r²SCAN gives Sb-doped Ge (Fd-3m, 3.4×10²⁰ cm⁻³, 0.781 at.% substitutional Sb) (periodically doped with neutral impurities, r2SCAN cell parameters from before doping, excluding SOC, CB edge read at the L point) (remark: not checked against measurements; the sampled k-points may miss some valleys) an EF − E_CBM of the pure host at equal electron concentration with a homogeneous compensating background charge of 0.291 eV.

HSE06 on r2SCAN geometries predicts that Ge-doped InGaZnO₄ (R3m, 11.1% of Zn sites substituted, 1.4×10²¹ cm⁻³) (Ga and Zn on separate crystal planes, periodically arranged neutral dopants, cell fixed to the undoped r2SCAN one, spin-orbit interaction omitted) (remark: not checked against measurements) has a rigid-band EF − E_CBM of the pure host at equal electron concentration of 1.896 eV and a rigid-band DOS at EF of the host at the same n-type carrier concentration of 3e+21 per eV per cm³.

TASK on r2SCAN geometries predicts that Si3Ge (P-4m2) with As on 4.17% of the Si sites (1.5×10²¹ cm⁻³) (ordered alloy, periodic array of neutral dopants, site beside 2 Si and 2 Ge, at the undoped r2SCAN lattice, site symmetry mm2, no spin-orbit coupling) (remark: not checked against measurements; another form is close in energy, and other methods may prefer it) has a rigid-band EF − E_CBM of the pure host at equal electron concentration of 0.611 eV and a rigid-band DOS at EF of the host at the same n-type carrier concentration of 6.1e+21 per eV per cm³.

LAK on r2SCAN geometries gives 3C-SiC (F-43m) with P on 3.7% of the C sites (1.8×10²¹ cm⁻³) (periodic array of neutral dopants, at the undoped r2SCAN lattice, no spin-orbit coupling) (remark: not checked against measurements) an EF − E_CBM of the pure host at equal electron concentration with a homogeneous compensating background charge of 0.699 eV.

HSE06 on r2SCAN geometries gives InAs (F-43m) with Se on 3.12% of the As sites (5.6×10²⁰ cm⁻³) (periodic array of neutral dopants, at the undoped r2SCAN+rVV10 lattice, no spin-orbit coupling) (remark: not checked against measurements; the sampled k-points may miss some valleys) an EF − E_CBM of the pure host at equal electron concentration with a homogeneous compensating background charge of 1.378 eV.

r²SCAN gives phosphorus-doped 4H-SiC (P6_3mc) containing 1.3×10²¹ cm⁻³ of substitutional P_C (2.78% of that sublattice) (charge-neutral periodic doping, hexagonal site bonded to 4 silicon atoms, cell fixed to the undoped r2SCAN lattice, dopant site symmetry 3m, no spin-orbit interaction) (remark: not checked against measurements; another form is close in energy, and other methods may prefer it) a rigid-band EF − E_CBM of the pure host at equal electron concentration of 0.378 eV and a rigid-band DOS at EF of the host at the same n-type carrier concentration of 7.7e+21 per eV per cm³.

TASK on r2SCAN geometries predicts that Bi-doped Ge (Fd-3m, 8.1×10²⁰ cm⁻³, 1.85 at.% substitutional Bi) (periodically doped with neutral impurities, r2SCAN cell parameters from before doping, excluding SOC, CB edge read at the L point) (remark: not checked against measurements; the sampled k-points may miss some valleys) has an electron Fermi energy referenced to the conduction band edge of 0.445 eV.

r²SCAN predicts that F-43m GaAs with [S_As] = 1.4×10²¹ cm⁻³ (6.25% of As sites) (periodically repeated neutral dopants, lattice constants fixed at the undoped r2SCAN values, no SOC) (remark: not checked against measurements; the Fermi level is uncertain; the sampled k-points may miss some valleys) has an electron Fermi energy referenced to the conduction band edge of 0.958 eV.